Calculated properties

When Al_{Pb} in Pb2GeSi5 (Cmm2) (25% Al-doped) is calculated with r2SCAN, the cell length a is 7.939 Å, the b lattice parameter is 8.107 Å, the unit-cell parameter c is 5.934 Å, the average nearest-neighbor distance at the 4-coordinate dopant site is 2.472 Å and the relative change in mean atomic volume is -3.300 %.